Ba3Au4Sb4 (space group C2/m, no. 12) / r2SCAN+rVV10 / Sb 5p orbital occupancy per atom 4.1 / occupied Sb 5p band center relative to the Fermi level -3.20 eV